Computed values

1. the reaction CH3C(CH2)C(CH2)(CH3)O* → dmbd* + O* on Ru(0001), dmbd: 2,3-dimethylbutadiene: harmonic transition-state theory on optB88-vdW//rev-vdW-DF2 (remark: the same calculation in rev-vdW-DF2 missed its lab check on barriers) 200 °C forward rate constant, log10(k/s⁻¹) 9.1, 300 °C forward rate constant, log10(k/s⁻¹) 9.8, 400 °C forward rate constant, log10(k/s⁻¹) 10.3, log10 of the backward rate constant in site⁻¹ s⁻¹ at 300 °C and unit coverages -1.5